First-principles data

r²SCAN predicts that tetragonal Fe2B (I4/mcm) (at 8 GPa) has a total magnetic moment per atom of 1.51 μ_B/atom. Experiment gives Fe2B (CuAl2 type, I4/mcm) at ambient pressure a saturation moment per atom of 1.27 μB.

rev-vdW-DF2 gives tetragonal FePt2Rh (I-4m2) (pressure: 4 GPa) a total magnetic moment per atom of 0.86 μ_B/atom.

r2SCAN+rVV10 predicts that cubic VRuIrGa (F-43m) (pressure: 1.5 GPa) has a total magnetic moment per atom of 0.25 μ_B/atom.

GGA-PBEsol predicts that orthorhombic VZn3 (Cmcm) has a total magnetic moment per atom of 0.18 μ_B/atom.

vdW-DF gives tetragonal SrIrFeB2 (I-4m2) a total magnetic moment per atom of 0.18 μ_B/atom.

GGA-PBEsol predicts that monoclinic Gd2Si2O7 (C2/m) ((100) biaxial strain, ε∥ = +1.5%, ε⊥ = 0) has a total magnetic moment per atom of 1.27 μ_B/atom.

GGA-PBEsol predicts that MgVCl6 (R-3) (on the lattice of MgCrCl6) has a total magnetic moment per atom of 0.12 μ_B/atom.

rVV10 predicts that triclinic MnPtS4 (P-1) has a total magnetic moment per atom of 0.00 μ_B/atom.